Simulation summary

initially bare Ir(100), after adsorbing 0.9 O per nm², 1.18 nm² cell; r²SCAN+rVV10 (remark: from a provisional projection); mean O-Ir ICOHP (added O bonded to 2 Ir): -4.90 eV; mean O-Ir bond order ICOBI (added O bonded to 2 Ir): 0.63